low-density a-InGaZnO₄ (ρ = 5.24 g/cm³), O atom (bonded to 2 Ga and 1 Zn; 3.57 Å from the defect) at an O vacancy (charge 0; the missing O was bonded to 1 In and 2 Zn; nearest metals In at 1.7 Å, Zn at 1.7 Å, Zn at 2.9 Å, Ga at 3.1 Å and Ga at 3.3 Å)
functional: LAK on r2SCAN geometries
remark: such values missed their lab check; a learned potential made the glass
C_Q(¹⁷O): 5.58 MHz